First-principles data

| Crystal | Symmetry | Case | Method | Remark | Isotropic hyperfine coupling constant of ¹⁷⁷Hf [MHz] | Dipolar ¹⁷⁷Hf hyperfine coupling constant T (A∥ = a_iso + 2T) [MHz] |
|---|---|---|---|---|---|---|
| monoclinic HfO2 | P21/c | N on O's site next to Sc on Hf's site, charge +1, spin 1/2, on the O site with 3 Hf at a mean 2.08 Å, about C1 symmetry, nucleus: Hf with 7 O at 2.03 to 2.25 Å, 3.09 Å from the atom with the most spin | PBEsol on HSE06 geometries | the isotropic part lacks core polarization | 28.7 | 2.97 |